gas-phase reaction Ru(dmbd)(CO)2 + C6H5OH → RuH(OC6H5)(dmbd)(CO)2, second reactant: a molecular model of a phenolic hydroxyl; surface modeled: an oxidised carbon mask, or a resist; dmbd: 2,3-dimethylbutadiene | PBE0-D3(BJ)//ωB97X-D3(BJ) (ωB97X-V for some structures) (remark: not checked against measurements) | ΔrH(298 K) 3.1 kJ mol⁻¹
hydroxylated m-HfO₂(1̄11) with terminal and bridging OH coverages of 2.3 and 2.3 nm⁻², C atom (bonded to H and 2 N; C-N 1.33 Å) of intact adsorbed 1,2,4-triazole, adsorption density 0.76 nm⁻² | PBEsol ΔSCF on r2SCAN+rVV10 geometries (remark: not checked against measurements) | core-level C 1s binding-energy shift (relative to C bonded to H and 2 N in gaseous triazole, 1.32 and 1.34 Å from its heavy neighbours) -0.75 eV
one Ru atom on free-standing monolayer 1T-SnS2 with two S vacancies, one in each face and as close as they can be | HSE06+rVV10 on r2SCAN+rVV10 geometries (remark: not checked against measurements) | Eb for penetration through the sheet, from the landing site 1.90 eV
Co (Fm3̄m, no. 225), Mg substitutional | DFT-PBEsol | local moment of the impurity atom -0.1 μB | total magnetization change on defect formation -2.9 μB